Calculations on ordered RhSn0.5Si0.5 (space group P2_1/c, #14) with r2SCAN yield a perceptual lightness L* of 74, an a* value of -1, a b* (CIELAB color) of 1 and a chroma in the CIE L*a*b* colour space of 1.